Simulation summary

Q: What does DFT (PBE) give for v_{B}[0] in cubic BAs (space group F-43m) (54-atom cell) (remark: doubtful)?
A: The total spin magnetic moment of the cell is 0.175 Bohr magnetons and the largest local spin magnetic moment μ_spin is 0.009 Bohr magnetons.

Task: estimate the PBE+D3(BJ) result for a neutral S vacancy (site 3 of 4) in Mo3ReS8 (space group Pmm2) (24-atom cell, from the pure elements).
Answer: E_f 3.24 eV